Computed values

At the r²SCAN+rVV10 level, NiWTe4 [P21/m] shows a theoretical density of 8.30 g/cm3, an E_hull (compound itself excluded from the hull) of 56 meV per atom, a crystal binding energy relative to isolated atoms of 4.01 eV atom⁻¹ and an electronic DOS g(EF) of 0.52 per eV per atom.

According to HSE06, Mg4SnAs4 [Pnma] has a calculated band gap Eg of 1.03 eV.

According to r²SCAN, CaHf2N3 [C2/m] has a total magnetic moment per atom of 0.00 Bohr magnetons per atom.

According to r²SCAN, In2Ti2Mo2N3 [R-3m] has a ΔHf of -0.89 eV atom⁻¹.

At the a learned potential level, LiSr2TcO6 [I4/m] (pair: Li Sr) shows a lowest two-atom swap energy from a machine-learned potential (MLIP-relaxed cells, no DFT relaxation) of 3.52 eV and an E(lowest other ordering) − E(crystal) from an ML potential (ML-relaxed cells without DFT relaxation, smallest cells only unless clearly negative in another) of 80 meV per atom.

According to r²SCAN, V5O9 [C2/m] has a compression modulus of 134 GPa.

At the r²SCAN+rVV10 level, the (010) surface of Sn(CN2)2 [Pbcn] shows an ionisation energy of 7.29 eV.

At the r²SCAN level, TiTaAuN (0001) [P63mc] (remark: on the Ta side of (0001), with the saddle 0.39 eV below the gas) shows a H2O dissociation barrier starting from the gas-phase molecule at the r2SCAN level of 0.00 eV.

At the r²SCAN level, Ba3Ga2WO9 [P-3m1] shows a shear modulus G of 60 GPa and an elastic modulus (E) of 158 GPa.

According to r²SCAN+rVV10, CsNaMoO4 [F-43m] has a total magnetic moment per atom of 0.00 Bohr magnetons per atom.

According to r²SCANh, Ag47BiS24 [Amm2] has a theoretical density of 6.65 g/cm3.

According to r²SCAN+D4, SbSiTe3 [R-3] has a compression modulus of 23 GPa.